Computed values

scandium niobium nitride Sc₃NbN₄ (space group Cmmm) by DFT-r2SCAN → shear modulus of elasticity 182 GPa, Young's modulus E 436 GPa, negative ratio of transverse to axial strain 0.20, crystal density 5.33 g cm⁻³, modulus of hydrostatic compression 243 GPa, universal anisotropy index A^U 0.01
Sr₈Sb₄OF₂ (space group I4/mmm) by r2SCAN+rVV10 → shear modulus of elasticity 30.2 GPa, Young's modulus E 74.5 GPa, negative ratio of transverse to axial strain 0.23, crystal density 4.79 g cm⁻³, modulus of hydrostatic compression 46.6 GPa, universal anisotropy index A^U 0.24
YB₁₂ (yttrium dodecaboride) (space group Fm3̄m) by DFT-r2SCAN → shear modulus of elasticity 212 GPa, Young's modulus E 482 GPa, negative ratio of transverse to axial strain 0.14, crystal density 3.46 g cm⁻³, modulus of hydrostatic compression 223 GPa, universal anisotropy index A^U 0.22 [experimental value: density = 3.444 g/cm³ (UB12 type, powder, X-ray density)]
Ca3Pd2P3 (space group Cmcm) by DFT-r2SCAN → shear modulus of elasticity 42.3 GPa, Young's modulus E 106 GPa, negative ratio of transverse to axial strain 0.26, crystal density 4.39 g cm⁻³, modulus of hydrostatic compression 72.8 GPa, universal anisotropy index A^U 0.15
Ca5Ni2As (space group I4/mcm) by DFT-r2SCAN → shear modulus of elasticity 21.9 GPa, Young's modulus E 55.6 GPa, negative ratio of transverse to axial strain 0.27, crystal density 3.24 g cm⁻³, modulus of hydrostatic compression 40.1 GPa, universal anisotropy index A^U 0.53
Ag2C2O5 (space group P1) by DFT-r2SCAN → shear modulus of elasticity 9.9 GPa, Young's modulus E 27.8 GPa, negative ratio of transverse to axial strain 0.40, crystal density 4.84 g cm⁻³, modulus of hydrostatic compression 32.3 GPa, universal anisotropy index A^U 5.2
Sr₂SF₂ (space group P3̄m1) by DFT-r2SCAN → shear modulus of elasticity 34.5 GPa, Young's modulus E 87.3 GPa, negative ratio of transverse to axial strain 0.26, crystal density 3.94 g cm⁻³, modulus of hydrostatic compression 61.4 GPa, universal anisotropy index A^U 0.10
Pr-Cd-Ga compound PrCdGa (space group P6̄2m) by DFT-r2SCAN → shear modulus of elasticity 43.0 GPa, Young's modulus E 106 GPa, negative ratio of transverse to axial strain 0.23, crystal density 7.42 g cm⁻³, modulus of hydrostatic compression 66.4 GPa, universal anisotropy index A^U 0.26
platinum indium arsenide Pt₆InAs (space group P4/mmm) by DFT-r2SCAN → shear modulus of elasticity 37.2 GPa, Young's modulus E 106 GPa, negative ratio of transverse to axial strain 0.42, crystal density 17.8 g cm⁻³, modulus of hydrostatic compression 217 GPa, universal anisotropy index A^U 1.1
BaFe₁₂O₁₉ (barium hexaferrite) (space group P6₃/mmc) by r2SCAN+U → shear modulus of elasticity 81.3 GPa, Young's modulus E 212 GPa, negative ratio of transverse to axial strain 0.31, crystal density 5.26 g cm⁻³, modulus of hydrostatic compression 181 GPa, universal anisotropy index A^U 0.08 [experimental value: Young's modulus = 152 GPa (298 K, isotropic material), Poisson's ratio = 0.28 (ceramic, 296 K, sintered magnet), density = 5.29 g/cm³ (M-type hexaferrite, ceramic, X-ray density, XRD Rietveld refinement)]
LaFeTeO₆ (space group P3̄1c) by r2SCAN+U → shear modulus of elasticity 55.9 GPa, Young's modulus E 148 GPa, negative ratio of transverse to axial strain 0.32, crystal density 5.67 g cm⁻³, modulus of hydrostatic compression 137 GPa, universal anisotropy index A^U 0.91
Rb₂Cu(H₂P₂O₇)₂·2H₂O (space group P1̄) by DFT-r2SCAN → shear modulus of elasticity 11.0 GPa, Young's modulus E 27.8 GPa, negative ratio of transverse to axial strain 0.26, crystal density 2.73 g cm⁻³, modulus of hydrostatic compression 17.0 GPa, universal anisotropy index A^U 2.5
Ta-Au-Zn compound TaAu₄Zn₅ (space group P4/mmm) by DFT-r2SCAN → shear modulus of elasticity 36.6 GPa, Young's modulus E 101 GPa, negative ratio of transverse to axial strain 0.38, crystal density 13.8 g cm⁻³, modulus of hydrostatic compression 144 GPa, universal anisotropy index A^U 1.6
barium yttrium oxide Ba₂YO₄ (space group I4/mmm) by DFT-r2SCAN → shear modulus of elasticity 41.5 GPa, Young's modulus E 108 GPa, negative ratio of transverse to axial strain 0.30, crystal density 5.52 g cm⁻³, modulus of hydrostatic compression 89.4 GPa, universal anisotropy index A^U 0.11
Sc-Rh-Cu-Al compound Sc₄RhCu₂Al (space group R3̄m) by DFT-r2SCAN → shear modulus of elasticity 44.0 GPa, Young's modulus E 115 GPa, negative ratio of transverse to axial strain 0.31, crystal density 5.17 g cm⁻³, modulus of hydrostatic compression 101 GPa, universal anisotropy index A^U 0.47
VP₂O₇ (space group Fdd2) by r2SCAN+U → shear modulus of elasticity 40.0 GPa, Young's modulus E 94.7 GPa, negative ratio of transverse to axial strain 0.18, crystal density 2.91 g cm⁻³, modulus of hydrostatic compression 43.2 GPa, universal anisotropy index A^U 0.89
barium cobalt indium oxide BaCo₄InO₇ (space group P1) by r2SCAN+U → shear modulus of elasticity 39.4 GPa, Young's modulus E 108 GPa, negative ratio of transverse to axial strain 0.36, crystal density 5.84 g cm⁻³, modulus of hydrostatic compression 131 GPa, universal anisotropy index A^U 0.15
Sr-Pt-Ga-Sn compound Sr₂Pt₄Ga₃Sn (space group P4̄m2) by DFT-r2SCAN → shear modulus of elasticity 18.1 GPa, Young's modulus E 51.2 GPa, negative ratio of transverse to axial strain 0.42, crystal density 10.3 g cm⁻³, modulus of hydrostatic compression 103 GPa, universal anisotropy index A^U 5.6
Zr3NiO (space group Cmcm) by DFT-r2SCAN → shear modulus of elasticity 75.0 GPa, Young's modulus E 195 GPa, negative ratio of transverse to axial strain 0.30, crystal density 7.21 g cm⁻³, modulus of hydrostatic compression 162 GPa, universal anisotropy index A^U 0.23
C₆H₁₅BrN₃NaO₃ (space group P31c) by r2SCAN+rVV10 → shear modulus of elasticity 12.2 GPa, Young's modulus E 31.1 GPa, negative ratio of transverse to axial strain 0.28, crystal density 1.93 g cm⁻³, modulus of hydrostatic compression 23.0 GPa, universal anisotropy index A^U 0.34
cadmium zinc telluride CdZnTe₂ (space group Cm) by r2SCAN+rVV10 → shear modulus of elasticity 17.6 GPa, Young's modulus E 46.9 GPa, negative ratio of transverse to axial strain 0.33, crystal density 5.75 g cm⁻³, modulus of hydrostatic compression 46.4 GPa, universal anisotropy index A^U 0.26
Mg2HgTe3 (space group Cc) by r2SCAN+rVV10 → shear modulus of elasticity 13.0 GPa, Young's modulus E 35.3 GPa, negative ratio of transverse to axial strain 0.35, crystal density 5.17 g cm⁻³, modulus of hydrostatic compression 39.8 GPa, universal anisotropy index A^U 1.0
tantalum rhodium aluminum carbide Ta₃RhAl₂C (space group Fd3̄m) by DFT-r2SCAN → shear modulus of elasticity 159 GPa, Young's modulus E 389 GPa, negative ratio of transverse to axial strain 0.22, crystal density 11.9 g cm⁻³, modulus of hydrostatic compression 234 GPa, universal anisotropy index A^U 0.00
SrLaMnO4 (space group Cmcm) by r2SCAN+U → shear modulus of elasticity 69.4 GPa, Young's modulus E 180 GPa, negative ratio of transverse to axial strain 0.29, crystal density 6.07 g cm⁻³, modulus of hydrostatic compression 145 GPa, universal anisotropy index A^U 0.57
Ca-Sc-Au compound CaScAu₂ (space group P4/mmm) by DFT-r2SCAN → shear modulus of elasticity 28.4 GPa, Young's modulus E 75.8 GPa, negative ratio of transverse to axial strain 0.34, crystal density 9.30 g cm⁻³, modulus of hydrostatic compression 77.4 GPa, universal anisotropy index A^U 0.12
NaAgV₂O₄F₄ (space group P2/c) by DFT-r2SCAN → shear modulus of elasticity 23.7 GPa, Young's modulus E 63.0 GPa, negative ratio of transverse to axial strain 0.33, crystal density 4.19 g cm⁻³, modulus of hydrostatic compression 58.5 GPa, universal anisotropy index A^U 1.3
rhodium zinc tin silicide Rh₄Zn₂SnSi (space group P4/mmm) by DFT-r2SCAN → shear modulus of elasticity 81.1 GPa, Young's modulus E 215 GPa, negative ratio of transverse to axial strain 0.33, crystal density 10.3 g cm⁻³, modulus of hydrostatic compression 207 GPa, universal anisotropy index A^U 0.57
K₂Co(SeO₄)₂·6H₂O (space group P2₁/c) by r2SCAN+U → shear modulus of elasticity 10.7 GPa, Young's modulus E 28.3 GPa, negative ratio of transverse to axial strain 0.32, crystal density 2.57 g cm⁻³, modulus of hydrostatic compression 26.4 GPa, universal anisotropy index A^U 0.39 [experimental value: density = 2.514 g/cm³ (monoclinic)]
Ca-Cu-Ag-In compound CaCuAgIn (space group F4̄3m) by DFT-r2SCAN → shear modulus of elasticity 15.8 GPa, Young's modulus E 43.9 GPa, negative ratio of transverse to axial strain 0.39, crystal density 6.78 g cm⁻³, modulus of hydrostatic compression 64.9 GPa, universal anisotropy index A^U 0.03
Mn-Ni-Ru-Ga compound MnNiRuGa (space group F4̄3m) by DFT-r2SCAN → shear modulus of elasticity 91.4 GPa, Young's modulus E 237 GPa, negative ratio of transverse to axial strain 0.30, crystal density 9.25 g cm⁻³, modulus of hydrostatic compression 194 GPa, universal anisotropy index A^U 0.63
calcium rhodium oxide CaRh₂O₄ (space group Fd3̄m) by DFT-r2SCAN → shear modulus of elasticity 29.9 GPa, Young's modulus E 84.9 GPa, negative ratio of transverse to axial strain 0.42, crystal density 5.90 g cm⁻³, modulus of hydrostatic compression 175 GPa, universal anisotropy index A^U 6.2
Ba-Mg-Ag compound Ba₂Mg₅Ag₄ (space group Fmmm) by DFT-r2SCAN → shear modulus of elasticity 10.9 GPa, Young's modulus E 29.8 GPa, negative ratio of transverse to axial strain 0.36, crystal density 4.69 g cm⁻³, modulus of hydrostatic compression 33.8 GPa, universal anisotropy index A^U 4.3